Simulation summary

| Crystal | Case | Theory | Remark | Result |
|---|---|---|---|---|
| w-AlN | germanium replacing aluminum adjacent to zinc replacing aluminum, charge -1, spin 1/2, about C1 symmetry | DD-PBE0 on HSE06 geometries | this charge is never the stable one | net spin on all the Al atoms 0.18 electrons; net spin on all the Ge atoms 0.28 electrons; net spin on all the N atoms 0.54 electrons; net spin on all the Zn atoms 0.00 electrons |
| sapphire (Al2O3) | lanthanum replacing aluminum adjacent to a copper interstitial defect, charge +3, spin 1, about C1 symmetry | HSE06 | - | net spin on all the Al atoms -0.01 electrons; net spin on all the Cu atoms 1.00 electrons; net spin on all the La atoms 0.00 electrons; net spin on all the O atoms 1.01 electrons |